First-principles data

formula	symmetry	theory	maximum polar-mode LO frequency ωLO [cm-1]
marcasite-type RuTe2	Pnnm	r2SCAN	267
paramontroseite VO2	Pnma	r2SCAN+U and HSE06	877
LaCoSeO₆	No. 149	r2SCAN+U	743
PbFe₃(P₂O₇)₂	No. 14	r2SCAN+U and HSE06	1218
SrMgCo(PO₄)₂	No. 2	r2SCAN+U and HSE06	1171
LiPb2B5O10	P21/m	r2SCAN	1465
hexagonal Y(OH)₃	No. 176	r2SCAN	3803
C4H6CuO5	Pmn21	r2SCAN+rVV10 and HSE06	3613
half-Heusler VRuSb	-	r2SCAN	305
CrSBr	No. 59	r2SCAN+rVV10 and HSE06	389
iron indium tin oxide (Fe₂InSnO₆)	No. 1	r2SCAN+U and HSE06	670
AgZnPO₄	No. 14	r2SCAN	1108